B3N2P [C222, no. 21] (P = 1.5 GPa) was studied in HSE06, where its calculated band gap equals 2.40 eV.